Calculated properties

Calculations on the reaction Ir(C2H4)2(acac)* + O* → Ir(CH3C(O)CHC(CH2)O)(C2H4)2* + OH* on Ir(100) (acac: acetylacetonate) with harmonic transition-state theory on RPBE//rev-vdW-DF2 yield a log10 of the forward rate constant in s⁻¹ (200 °C, per site at unit coverages) of 4.2, a log10 of the forward rate constant in s⁻¹ (300 °C, per site at unit coverages) of 5.5 and a log10 of the forward rate constant in s⁻¹ (400 °C, per site at unit coverages) of 6.4.
With harmonic transition-state theory on optB88-vdW//rev-vdW-DF2, we obtain for the reaction Hf(HF)NF2* → HfNF2* + HF* on Hf/N-terminated HfN(100) (remark: the same calculation in rev-vdW-DF2 missed its lab check on barriers; a reactant or product has no intact minimum) a log10 of the forward rate constant in s⁻¹ (200 °C) of 7.1, a log10 of the forward rate constant in s⁻¹ (300 °C) of 8.2 and a log10 of the forward rate constant in s⁻¹ (400 °C) of 8.9.
Calculations on O* + NH* → N* + OH* on Rh(100) with harmonic transition-state theory on r2SCAN+rVV10//rev-vdW-DF2 (remark: the same calculation in rev-vdW-DF2 missed its lab check on barriers) yield a log10 of the forward rate constant in s⁻¹ (200 °C, per site at unit coverages) of 0.2, a log10 of the forward rate constant in s⁻¹ (300 °C, per site at unit coverages) of 2.3, a log10 of the forward rate constant in s⁻¹ (400 °C, per site at unit coverages) of 3.8 and a log10 of the backward rate constant in s⁻¹ (300 °C, per site at unit coverages) of 4.0.
With harmonic transition-state theory on r2SCAN+rVV10//rev-vdW-DF2, we obtain for the reaction CH3CH2I* → CH2CH2I* + H* on Ru(0001) precovered with 2.9 tmm per nm² (1.02 nm² cell, tmm: trimethylenemethane) (remark: the same calculation in rev-vdW-DF2 missed its lab check on clean surfaces' barriers; further bonds break past the saddle) a log10 of the forward rate constant in s⁻¹ (200 °C) of 5.8, a log10 of the forward rate constant in s⁻¹ (300 °C) of 6.8, a log10 of the forward rate constant in s⁻¹ (400 °C) of 7.6 and a log10 of the reaction probability per collision from the gas (300 °C, if the layer doesn't block it) of -6.2.
Calculations on the reaction Mo(PhMe)2* + O* → Mo(PhMe)* + cyclo[C(CH3)(O)CHCHCHCHCH]* on Mo(110) precovered with 9.1 O per nm² (slab area 1.75 × 10⁻¹⁴ cm² per cell) with harmonic transition-state theory on rev-vdW-DF2 (remark: this method missed its lab check on clean surfaces' barriers; includes a transfer of charge that depends on the cell, and is probably overstated; the path may rise further; only an estimate, as no saddle converged; may be too fast, as any rise to the separated fragments isn't counted) yield a log10 of the forward rate constant in s⁻¹ (200 °C, per site at unit coverages) of -12.1, a log10 of the forward rate constant in s⁻¹ (300 °C, per site at unit coverages) of -7.8 and a log10 of the forward rate constant in s⁻¹ (400 °C, per site at unit coverages) of -4.9.
Calculations on SiH3CH3* → CH3* + SiH3* on the Mo/Si-terminated tetragonal MoSi2(110) surface with harmonic transition-state theory on rev-vdW-DF2 (remark: this method missed its lab check on barriers) yield a log10 of the forward rate constant in s⁻¹ (200 °C) of -0.1, a log10 of the forward rate constant in s⁻¹ (300 °C) of 2.0, a log10 of the forward rate constant in s⁻¹ (400 °C) of 3.5, a log10 of the backward rate constant in s⁻¹ (300 °C, per site at unit coverages) of 7.5 and a log10 of the reaction probability per collision from the gas (300 °C) of -2.0.
Calculations on the reaction SiH3CH3* → CH3* + SiH3* on Si-terminated CoSi2(111) precovered with 5.4 CH3 per nm² (1.12 nm² cell) with harmonic transition-state theory on RPBE//rev-vdW-DF2 (remark: the surface itself rearranges; the reactant is unbound in this method, so this means little) yield a log10 of the forward rate constant in s⁻¹ (200 °C) of -12.2, a log10 of the forward rate constant in s⁻¹ (300 °C) of -8.1 and a log10 of the forward rate constant in s⁻¹ (400 °C) of -5.3.
Calculations on the reaction Ni(iPr-amd)2* → Ni(iPr-amd)* + iPr-amd* on Al/Ni-terminated NiAl(110) precovered with 4.9 C2H5 per nm² (1.64 nm² cell, iPr-amd: N,N'-diisopropylacetamidinate) with harmonic transition-state theory on RPBE//rev-vdW-DF2 (remark: the barrier may be too high, as the path starts above the reactants' lowest state; may be too fast, as any rise to the separated fragments isn't counted; the reactant is unbound in this method, so this means little) yield a log10 of the forward rate constant in s⁻¹ (200 °C) of -29.5, a log10 of the forward rate constant in s⁻¹ (300 °C) of -22.2 and a log10 of the forward rate constant in s⁻¹ (400 °C) of -17.0.